With r2SCAN meta-GGA, we obtain for the (010) surface of Fe2Ni [Immm] (8.4 Å film) a magnetic moment per atom of 2.15 μ_B/atom.
With DFT (PBEsol), we obtain for a neutral vacant carbon site (Va_C) (site 1 of 3) in tantalum niobium carbide Ta3Nb2C5 [C2/m] (30 atoms per supercell) a density of states within about 0.4 eV of the Fermi energy of 0.345 states/eV per atom.
With DFT (PBEsol), we obtain for a (001)-oriented slab of intermetallic MgCuAl2 (thickness of about 11 Å, with substitution of the outermost Al by In) a vacuum work function of 4.24 eV.
Calculations on the (001) surface of magnesium zinc oxide Mg3Zn2O5 [Immm] (t_film = 7.5 Å) with r2SCAN meta-GGA yield an electron affinity (EA) of 2.79 eV.
With r2SCAN meta-GGA, we obtain for a neutral bismuth-on-ruthenium antisite defect (Bi_Ru) in bismuth ruthenium oxide [I4_1/amd] (44 atoms per supercell) an avg. 1NN radial relaxation around the defect (+ outward, − inward) of 0.237 angstrom and a largest atomic shift in the host crystal of 0.313 angstrom.
With DFT (PBEsol), we obtain for a neutral vacant boron site (Va_B) in AlBNSb [R3m] (28 atoms per supercell) a density of states within about 0.4 eV of the Fermi energy of 0.128 states/eV per atom.
With PBE+rVV10L, we obtain for the (11-20) intermetallic MgAl surface [R-3m] (t_film = 9.2 Å) (remark: doubtful: it includes the strain energy of another functional's geometry) a surface formation energy of 0.83 J/m².
Calculations on the magnesium zinc oxide MgZn3O4 [Pm] with r2SCAN meta-GGA yield an electron band mass of 0.25 m_0.
With DFT (PBE), we obtain for a neutral vacant yttrium site (Va_Y) (site 2 of 3) in yttrium scandium indium nitride Y3Sc4InN8 [Pmmm] (32-atom host supercell, chemical potentials taken from the elemental phases) (remark: doubtful: it includes the strain energy of another functional's geometry) a formation enthalpy of 8.76 eV.
Calculations on the lithium silver tantalum oxide LiAgTa2O6 [R32] with MACE-MPA-0 (machine-learned potential) yield a Voigt–Reuss–Hill shear modulus of 80.60 GPa, a Hill Young's modulus EH of 206.6 GPa, a maximum zone-centre vibrational frequency of the computational cell of 891.5 cm-1, a Poisson's ratio νH in the Hill approximation of 0.282, a speed of sound (longitudinal, polycrystalline) of 5.738 km/s and an aggregate shear-wave velocity VS of 3.162 km/s.
With DFT (PBE), we obtain for the (10-10) surface of FeSb [P63/mmc] (3.4 Å film) a magnetic moment per atom of 1.20 μ_B/atom.
Calculations on Bi substituting for Se (site 1 of 4) in WSSe [P3m1] (1 in 12) with r²SCAN+rVV10+SOC (remark: doubtful: it includes the strain energy of another functional's geometry) yield a substitutional energy of 2.57 eV.